{"compound": "NbOBr2", "system": "antimony-on-niobium substitution (SbNb) in a sheet, on 1 of 8 sublattice sites", "method": "HISS+SOC", "electron affinity χ [eV]": 4.89}
{"compound": "(11-20)-oriented Ge3SeTe2 surface", "space_group": "P3m1, no. 156", "system": "film 8.2 angstroms in thickness", "method": "r2SCAN meta-GGA", "electron affinity χ [eV]": 4.08}
{"compound": "(010)-oriented CsOsNO3 surface", "space_group": "Pnma, no. 62", "system": "film 3.6 angstroms in thickness", "method": "r²SCAN+D3(BJ)-ATM", "electron affinity χ [eV]": 3.49}
{"compound": "Bi5SbSe3Te6", "system": "2D form", "method": "mTASK", "remark": "doubtful", "electron affinity χ [eV]": 4.04}
{"compound": "(010)-oriented Ga2AlAsTe3 surface", "space_group": "Cm, no. 8", "system": "film 8.2 angstroms in thickness", "method": "HSE03", "electron affinity χ [eV]": 4.00}
{"compound": "ZrS3", "space_group": "P21/m", "system": "sheet, 1 layer", "method": "r²SCAN+D3(BJ)", "electron affinity χ [eV]": 4.78}
{"compound": "(11-20)-oriented Cd3Hg2SeTe4 surface", "space_group": "R3m, no. 160", "system": "film 6.8 angstroms in thickness", "method": "N12-SX", "electron affinity χ [eV]": 3.57}
{"compound": "As2OS2", "space_group": "P1, no. 1", "system": "2D form, 2 monolayers", "method": "r²SCAN-L", "electron affinity χ [eV]": 3.86}
{"compound": "(11-20)-oriented wurtzite CdO surface", "space_group": "P63mc, no. 186", "system": "film 14.5 angstroms in thickness", "method": "HISS", "electron affinity χ [eV]": 4.74}
{"compound": "(11-20)-oriented KBiSeTe surface", "space_group": "R3m, no. 160", "system": "film 6.6 angstroms in thickness", "method": "HISS+SOC", "electron affinity χ [eV]": 3.73}
{"compound": "(11-20)-oriented Al4P2AsSb surface", "space_group": "P3m1, no. 156", "system": "film 4.0 angstroms in thickness", "method": "r2SCAN meta-GGA", "electron affinity χ [eV]": 3.65}
{"compound": "(110)-oriented HgSb2 surface", "space_group": "I41/amd, no. 141", "system": "film 4.1 angstroms in thickness", "method": "DFT-LDA", "electron affinity χ [eV]": 3.84}
{"compound": "(100)-oriented AlB2PAs2 surface", "space_group": "Imm2, no. 44", "system": "film 8.8 angstroms in thickness", "method": "SCAN", "electron affinity χ [eV]": 4.72}
{"compound": "ZrS2Br2", "system": "antimony-on-sulfur substitution (SbS) (site 1 of 2) in a sheet, dopant: Sb, 25%", "method": "r2SCAN meta-GGA", "remark": "doubtful", "electron affinity χ [eV]": 5.20}
{"compound": "(100)-oriented KCaAs surface", "space_group": "P4/nmm, no. 129", "system": "film 12.7 angstroms in thickness", "method": "r2SCAN meta-GGA", "electron affinity χ [eV]": 2.22}
{"compound": "(001)-oriented Ge surface", "space_group": "P42/mnm, no. 136", "system": "d_slab = 10.0 Å, hydrogen termination", "method": "r2SCAN meta-GGA", "electron affinity χ [eV]": 3.53}
{"compound": "TiGeO4", "system": "slab cut parallel to the (100) plane, approximately 9 Å thick, indexed in the unit cell of the ordered structure", "method": "HSE12s+SOC", "electron affinity χ [eV]": 3.85}
{"compound": "(010)-oriented SbGaS2Te surface", "space_group": "Cc, no. 9", "system": "film 9.3 angstroms in thickness", "method": "r2SCAN meta-GGA", "electron affinity χ [eV]": 4.64}
{"compound": "(100)-oriented CaPSe3 surface", "space_group": "P21/c, no. 14", "system": "film 11.3 angstroms in thickness", "method": "vdW-DF2", "electron affinity χ [eV]": 3.78}
{"compound": "Cd3S2Te", "space_group": "P63mc", "system": "(10-10) surface, 11.1 Å film", "method": "r2SCAN meta-GGA", "electron affinity χ [eV]": 4.23}
{"compound": "TeAsCl", "system": "sheet", "method": "r2SCAN meta-GGA", "remark": "doubtful", "electron affinity χ [eV]": 5.09}
{"compound": "(100)-oriented CdZn4S4Se surface", "space_group": "I-4m2, no. 119", "system": "film 7.8 angstroms in thickness", "method": "r²SCAN+D4", "electron affinity χ [eV]": 3.63}
{"compound": "(010)-oriented YWN3 surface", "space_group": "C2/m, no. 12", "system": "film 3.6 angstroms in thickness", "method": "GGA-PBEsol", "electron affinity χ [eV]": 4.38}
{"compound": "avogadrite (KBF4)", "space_group": "Pnma", "system": "(100) surface, 8.6 Å film", "method": "r2SCAN meta-GGA", "electron affinity χ [eV]": 0.41}